First-principles data

With PBE, we obtain for the (11-20) surface of Zn3SSe2 (space group P3m1) (8.0 Å film) an EA of 3.83 eV.